DFT results

| Crystal | Case | Theory | Remark | ¹⁷O quadrupolar coupling constant C_Q [MHz] |
|---|---|---|---|---|
| amorphous InGaZnO4 with a low mass density of 5.24 g cm⁻³ | O atom (bonded to 1 In, 1 Ga and 1 Zn at 1.84 to 2.05 Å), undefected host, quenched structure no. 7 | LAK on r2SCAN geometries | such values missed their lab check; a learned potential made the glass | 4.47 |